Simulation summary

rhombohedral ordered Sr₀.₅Ca₀.₅F (space group R3̄m, rhombohedral) | DFT-PBEsol | arithmetic mean of the Voigt and Reuss shear moduli: 21.33 GPa | aggregate Young's modulus Y (VRH): 55.31 GPa | C11: 74.56 GPa | C12: 31.41 GPa | C13: 29.75 GPa | C33: 77.52 GPa
monoclinic Au₃Ag₂Pd₅Mg₂ (space group C2/m, monoclinic) | EAM (force field) | arithmetic mean of the Voigt and Reuss shear moduli: 30.05 GPa | aggregate Young's modulus Y (VRH): 83.90 GPa | maximum zone-centre phonon frequency ω_max of the modelled cell: 323.0 cm^-1 | mixing energy relative to Mg₂Pd₅Au₅ and Mg₂Pd₅Ag₅ in the C2/m structure: 16.93 meV per atom | polycrystalline Poisson's ratio ν (Hill average): 0.396 | longitudinal wave speed cL in a polycrystal: 3.871 km s⁻¹
Zr3CN2 (space group P-6m2) | PET-OMat-S (machine-learned potential) | arithmetic mean of the Voigt and Reuss shear moduli: 136.8 GPa | aggregate Young's modulus Y (VRH): 340.6 GPa | C11: 420.2 GPa | C12: 130.7 GPa | C13: 109.1 GPa | C33: 465.1 GPa
orthorhombic TlNa₃I₄ (space group Cmmm, orthorhombic) | DFT-PBEsol | arithmetic mean of the Voigt and Reuss shear moduli: 7.99 GPa | aggregate Young's modulus Y (VRH): 20.78 GPa | polycrystalline Poisson's ratio ν (Hill average): 0.299